DFT results

| Formula | Space group | Theory | Remark | Energy of mixing from Rh2CuAl3 and Pt2CuAl3 in the P4/mmm structure [meV/atom] |
|---|---|---|---|---|
| Pt3RhCu2Al6 | I4mm | r2SCAN+SOC | doubtful: the cell and its end members may not have kept one structure | 5.333 |